DFT results

| Compound | System | Theory | Remark | Result |
|---|---|---|---|---|
| indium gallium oxide (amorphous, 3 In per 1 Ga) | In atom (bonded to 5 O; to 6 O without the defect; 3.36 Å from the defect) at an O vacancy holding two H (charge 0; as two H on metals; the missing O was bonded to 2 In and 2 Ga; nearest metals Ga at 1.8 Å, In at 2.3 Å, Ga at 2.5 Å, In at 2.6 Å and Ga at 3.5 Å) | LAK on r²SCAN geometries | such values missed their lab check, which had only other elements; a learned potential made the glass | ¹¹⁵In quadrupole coupling C_Q (eQV_zz/h) 271 MHz |
| amorphous In-Ga-Zn oxide (In:Ga:Zn = 3:2:1) | In atom (bonded to 6 O; 3.22 Å from the defect) at an O vacancy holding one H (charge -1; as H on metal; the missing O was bonded to 2 In and 1 Ga; nearest metals Ga at 1.7 Å, In at 1.8 Å, In at 2.2 Å, Ga at 3.1 Å and Ga at 3.4 Å) | LAK on r²SCAN geometries | such values missed their lab check, which had only other elements; a learned potential made the glass; it may ionize in a larger cell; metals trap two of the electrons, and in HSE06 such forms are almost never as stable as charge +1 | ¹¹⁵In quadrupole coupling C_Q (eQV_zz/h) -239 MHz |
| amorphous In-Ga-Zn-O (In:Ga:Zn = 2:3:1) | In atom (bonded to 6 O at 2.14 to 2.56 Å), quenched, defect-free, sample ID 5 | r²SCAN | such values missed their lab check, which had only other elements; a learned potential made the glass | ¹¹⁵In quadrupole coupling C_Q (eQV_zz/h) 263 MHz; η (EFG) 0.61 |
| indium zinc oxide (amorphous, 1 In per 1 Zn) | In atom (bonded to 5 O; 2.74 Å from the defect) at interstitial H (charge +1; as a hydroxyl; nearest metals Zn at 2.5 Å, Zn at 2.5 Å, In at 2.7 Å, In at 3.0 Å and In at 3.0 Å) | HSE06 on r²SCAN geometries | such values missed their lab check, which had only other elements; a learned potential made the glass | ¹¹⁵In quadrupole coupling C_Q (eQV_zz/h) 278 MHz |
| indium zinc oxide (amorphous, 5 In per 1 Zn) | In atom (bonded to 5 O; 2.98 Å from the defect) at an O vacancy holding two H (charge 0; as two H on metals; the missing O was bonded to 2 In and 1 Zn; nearest metals Zn at 1.9 Å, In at 2.2 Å, In at 2.4 Å, Zn at 3.2 Å and In at 3.4 Å) | LAK on r²SCAN geometries | such values missed their lab check, which had only other elements; a learned potential made the glass; the structure isn't a minimum in HSE06 | ¹¹⁵In quadrupole coupling C_Q (eQV_zz/h) 266 MHz |
| indium zinc oxide (amorphous, 2 In per 1 Zn) | In atom (bonded to 5 O; 3.43 Å from the defect) at an O vacancy holding one H (charge +1; as H on metal; the missing O was bonded to 3 In; nearest metals In at 2.0 Å, In at 2.3 Å, In at 3.4 Å, In at 3.6 Å and In at 3.8 Å) | r²SCAN | such values missed their lab check, which had only other elements; a learned potential made the glass | ¹¹⁵In quadrupole coupling C_Q (eQV_zz/h) 119 MHz; η (EFG) 0.22 |
| indium gallium oxide (amorphous, 2 In per 1 Ga) | In atom (bonded to 5 O; 3.76 Å from the defect) at interstitial H (charge -1; as H on metal; nearest metals In at 1.8 Å, Ga at 2.5 Å, Ga at 2.8 Å, Ga at 2.9 Å and Ga at 3.0 Å) | HSE06 on r²SCAN geometries | such values missed their lab check, which had only other elements; a learned potential made the glass; usually not the lowest form at this charge; includes a lasting rearrangement of the glass | ¹¹⁵In quadrupole coupling C_Q (eQV_zz/h) 194 MHz |
| amorphous In2O3 | In atom (with a share of the trapped electrons; neighbours O at 2.11, 2.23, 2.23, 2.28 and 2.42 Å; nearest metal In at 3.22 Å; 1.95 Å from the defect) at an O vacancy (charge 0; the missing O was bonded to 4 In; nearest metals In at 1.8 Å, In at 1.9 Å, In at 2.2 Å, In at 2.9 Å and In at 3.5 Å) | r²SCAN | such values missed their lab check, which had only other elements; a learned potential made the glass; it may ionize in a larger cell | ¹¹⁵In quadrupole coupling C_Q (eQV_zz/h) 69 MHz; η (EFG) 0.23 |
| amorphous In-Ga-Zn oxide (In:Ga:Zn = 5:1:3) | In atom (bonded to 6 O; 2.61 Å from the defect) at interstitial H (charge -1; as a hydroxyl; nearest metals In at 2.5 Å, In at 2.5 Å, Zn at 2.5 Å, In at 2.6 Å and In at 2.7 Å) | HSE06 on r²SCAN geometries | such values missed their lab check, which had only other elements; a learned potential made the glass; it may ionize in a larger cell; metals trap two of the electrons, and in HSE06 such forms are almost never as stable as charge +1; includes a lasting rearrangement of the glass | ¹¹⁵In quadrupole coupling C_Q (eQV_zz/h) 115 MHz |
| amorphous In-Ga-Zn-O (In:Ga:Zn = 3:1:1) | In atom (bonded to 5 O and 1 H; to 6 O without the defect; 1.85 Å from the defect) at an O vacancy with one H 2.9 Å away (charge -1; as H on metal; the missing O was bonded to 2 In, 1 Ga and 1 Zn; the metals nearest to the vacant site are In at 1.4 Å, Ga at 1.7 Å, In at 2.5 Å, Zn at 2.5 Å and In at 3.6 Å) | HSE06 on r²SCAN geometries | such values missed their lab check, which had only other elements; a learned potential made the glass; metals trap two of the electrons, and in HSE06 such forms are almost never as stable as charge +1 | ¹¹⁵In quadrupole coupling C_Q (eQV_zz/h) 196 MHz |
| indium gallium oxide (amorphous, 1 In per 1 Ga) | In atom (with a share of the trapped electrons; neighbours O at 2.14, 2.22, 2.23, 2.25 and 2.42 Å; nearest metal Ga at 2.64 Å; 2.36 Å from the defect) at an O vacancy holding one H (charge -1; as H on metal; the missing O was bonded to 3 In and 1 Ga; nearest metals Ga at 1.5 Å, In at 2.4 Å, In at 2.4 Å, In at 2.5 Å and Ga at 3.6 Å) | r²SCAN | such values missed their lab check, which had only other elements; a learned potential made the glass; it may ionize in a larger cell; metals trap two of the electrons, and in HSE06 such forms are almost never as stable as charge +1; the sign means little, as η is near 1 | ¹¹⁵In quadrupole coupling C_Q (eQV_zz/h) -357 MHz; η (EFG) 0.95 |